When H interstitial near the interface between Al₂O₃ and In-terminated InAs(001) (2.0 Å into the InAs from interface 2, the lower cation-terminated (001) face of InAs against Al2O3, bonded to 1 As at charge +1, bonded to 1 In at charge -1) is calculated with TASK (remark: one site in one model; shallow levels aren't counted; includes a wider rearrangement of the stack), the stable charge state for E_F from E_V to E_C in InAs is 1 e. We ran TASK on H interstitial near the interface between HfO₂ and In-terminated InAs(001) (1.8 Å into the InAs from interface 1, the upper cation-terminated (001) face of InAs against HfO2, bonded to 1 O at charge +1, bonded to 1 In at charge -1) (remark: one site in one model; shallow levels aren't counted; its depth differs with its charge) and found that its stable charge state for E_F from E_V to E_C in InAs is 1 e.